Computed values

With transition-state theory on rev-vdW-DF2//r²SCAN+rVV10, we obtain for the reaction O-H* + MoCl5 → O-MoCl4* + HCl at a full inhibitor layer of pinacolborane (bound by HBpin + H* → BC6H12O2* + H2; 2.8 per nm²), less one molecule per cell, on a-SiO2 (4.1 OH/nm²) (1.45 nm² cell, gas at 10 Pa) (remark: not checked against measurements; one patch of a glass that a learned potential made; the slab has a lower form; with estimated vibrations) a common logarithm of the net per-site reaction rate in s⁻¹ at 250 °C, competition from other reactions ignored of -4.6, a common logarithm of the net per-site reaction rate in s⁻¹ at 400 °C, competition from other reactions ignored of -3.7 and a common logarithm of the net per-site reaction rate in s⁻¹ at 550 °C, competition from other reactions ignored of -3.1. Calculations on the reaction C3H9OSi* + H2O → C3H10OSi + OH* at a full inhibitor layer of methoxytrimethylsilane (bound by SiMe3(OMe) + H* → SiC3H9* + CH4O; 2.5 per nm²) on a-HfO2 (6.7 OH/nm²) (1.19 nm² cell, gas at 10 Pa) with transition-state theory on r²SCAN+rVV10 (remark: this method missed its lab check on layers' densities and losses; one patch of a glass that a learned potential made) yield a common logarithm of the net per-site reaction rate in s⁻¹ at 150 °C, competition from other reactions ignored of -0.2, a common logarithm of the net per-site reaction rate in s⁻¹ at 250 °C, competition from other reactions ignored of 0.0, a common logarithm of the net per-site reaction rate in s⁻¹ at 350 °C, competition from other reactions ignored of 0.0 and a common logarithm of the net per-site reaction rate in s⁻¹ at 450 °C, competition from other reactions ignored of 0.1. With transition-state theory on rev-vdW-DF2//r²SCAN+rVV10, we obtain for the reaction Mo(MeCp)(CO)2(NO) → Mo(MeCp)(CO)2* + NO* (Mo(MeCp)(CO)2(NO) = dicarbonyl(methylcyclopentadienyl)(nitrosyl)molybdenum) on bare Ru(0001) (1.01 nm² cell, gas at 10 Pa) (remark: this method missed its lab check on sticking probabilities; the product can fall back, so it assumes a further step that takes 1 s; with estimated vibrations) a common logarithm of the net per-site reaction rate in s⁻¹ at 150 °C, competition from other reactions ignored of -3.3, a common logarithm of the net per-site reaction rate in s⁻¹ at 250 °C, competition from other reactions ignored of -2.3, a common logarithm of the net per-site reaction rate in s⁻¹ at 350 °C, competition from other reactions ignored of -1.7 and a common logarithm of the net per-site reaction rate in s⁻¹ at 450 °C, competition from other reactions ignored of -1.2. With transition-state theory on r²SCAN+rVV10, we obtain for the reaction MoOF3* + H2 → MoHOF2* + HF on N-MoOF3* on amorphous Si3N4 (4.3 NH2 nm⁻², 4.3 NH nm⁻²) formed from MoOF4 and N-H* by HF elimination (1.16 nm² cell, gas at 10 Pa) (remark: not checked against measurements; an unconfirmed saddle; its edge-sharing tetrahedra may be unusually reactive; one patch of a glass that a learned potential made; the slab has a lower form; with estimated vibrations) a common logarithm of the net per-site reaction rate in s⁻¹ at 150 °C, competition from other reactions ignored of -14.6, a common logarithm of the net per-site reaction rate in s⁻¹ at 250 °C, competition from other reactions ignored of -11.1, a common logarithm of the net per-site reaction rate in s⁻¹ at 350 °C, competition from other reactions ignored of -8.6 and a common logarithm of the net per-site reaction rate in s⁻¹ at 450 °C, competition from other reactions ignored of -6.9. Calculations on the reaction GeH4 → GeH3* + H* on a-Al2O3 (7.2 OH/nm²) (1.11 nm² cell, gas at 10 Pa) with transition-state theory on optB88-vdW//r²SCAN+rVV10 (remark: r2SCAN+rVV10 missed its lab check on sticking probabilities; includes a surface proton's move; one patch of a glass that a learned potential made; the product can fall back, so it assumes a further step that takes 1 s; the slab has a lower form; with estimated vibrations) yield a common logarithm of the net per-site reaction rate in s⁻¹ at 150 °C, competition from other reactions ignored of -19.1, a common logarithm of the net per-site reaction rate in s⁻¹ at 250 °C, competition from other reactions ignored of -17.7, a common logarithm of the net per-site reaction rate in s⁻¹ at 350 °C, competition from other reactions ignored of -16.7 and a common logarithm of the net per-site reaction rate in s⁻¹ at 450 °C, competition from other reactions ignored of -16.0. Calculations on the reaction [C5H7O2]* + MoO2Cl2 → Cl* + [C5H7O2]MoO2Cl* at a full inhibitor layer of acetylacetone (enol) (bound by Hacac → C5H7O2* + ½ H2; 2.7 per nm²) on clean W(110) (1.48 nm² cell, gas at 10 Pa) with transition-state theory on rev-vdW-DF2//r²SCAN+rVV10 (remark: not checked against measurements; an unconfirmed saddle; the product can fall back, so it assumes a further step that takes 1 s; the top may be a constrained point on the way into the layer; with estimated vibrations) yield a common logarithm of the net per-site reaction rate in s⁻¹ at 250 °C, competition from other reactions ignored of -14.4, a common logarithm of the net per-site reaction rate in s⁻¹ at 400 °C, competition from other reactions ignored of -14.4 and a common logarithm of the net per-site reaction rate in s⁻¹ at 550 °C, competition from other reactions ignored of -14.3.